Calculated properties

PBEsol + Boltzmann transport with a constant mean free path gives Heusler GaNbNi2 (Fm-3m) (after r2SCAN structural relaxation) (remark: not checked against measurements; the lattice has imaginary phonons at 295 K in one or more functionals) a [ρ(B) − ρ(0)]/ρ(0) (orbital, B ⊥ J, mean of three axes, Bλ = 100 T nm) of 0.61 %, a [ρ(B) − ρ(0)]/ρ(0) (orbital, B ⊥ J, mean of three axes, Bλ = 1000 T nm) of 35 %, a relative resistivity change from orbital motion in a longitudinal magnetic field, averaged over three axes at Bℓ = 100 T nm of 0.23 % and a relative resistivity change from orbital motion in a longitudinal magnetic field, averaged over three axes at Bℓ = 1000 T nm of 4.7 %.
PBEsol + Boltzmann transport with a constant mean free path gives NiAs-type IrSn (P63/mmc) (r2SCAN structure) (remark: not checked against measurements) a [ρ(B) − ρ(0)]/ρ(0) (orbital, B ⊥ J, mean of three axes, Bλ = 100 T nm) of 1.2 %, a [ρ(B) − ρ(0)]/ρ(0) (orbital, B ⊥ J, mean of three axes, Bλ = 1000 T nm) of 26 %, a relative resistivity change from orbital motion in a longitudinal magnetic field, averaged over three axes at Bℓ = 100 T nm of 0.58 % and a relative resistivity change from orbital motion in a longitudinal magnetic field, averaged over three axes at Bℓ = 1000 T nm of 10 %.
PBEsol + Boltzmann transport with a constant mean free path gives Hf3P2 (Pnma) (crystal structure from r²SCAN, cell edges b, c, a in order of increasing length) (remark: not checked against measurements) a [ρ(B) − ρ(0)]/ρ(0) (orbital, B ⊥ J, mean of three axes, Bλ = 100 T nm) of 3.3 %, a [ρ(B) − ρ(0)]/ρ(0) (orbital, B ⊥ J, mean of three axes, Bλ = 1000 T nm) of 63 %, a relative resistivity change from orbital motion in a longitudinal magnetic field, averaged over three axes at Bℓ = 100 T nm of 1.2 % and a relative resistivity change from orbital motion in a longitudinal magnetic field, averaged over three axes at Bℓ = 1000 T nm of 18 %.
PBEsol + Boltzmann transport with a constant mean free path gives CrB-type ScSi (Cmcm) (r2SCAN structure, axes c < a < b) (remark: not checked against measurements) a [ρ(B) − ρ(0)]/ρ(0) (orbital, B ⊥ J, mean of three axes, Bλ = 100 T nm) of 0.59 %, a [ρ(B) − ρ(0)]/ρ(0) (orbital, B ⊥ J, mean of three axes, Bλ = 1000 T nm) of 27 %, a relative resistivity change from orbital motion in a longitudinal magnetic field, averaged over three axes at Bℓ = 100 T nm of 0.35 % and a relative resistivity change from orbital motion in a longitudinal magnetic field, averaged over three axes at Bℓ = 1000 T nm of 15 %.